DFT results

Within GGA-PBEsol, manganese chromium iron silicide (Mn$_{3}$Cr$_{5}$Fe$_{3}$Si$_{5}$) in R3m, #160 (-1.5% biaxial strain parallel to (0001)) (remark: doubtful) is found to have a spin polarization near the Fermi level of 39.61 %, a maximum local spin moment of 1.925 μB, an E(ε) − E(0) of 6.497 meV/atom and an average in-plane stress (σ$_{xx}$ + σ$_{yy}$)/2 (tensile > 0) of -6.218 GPa.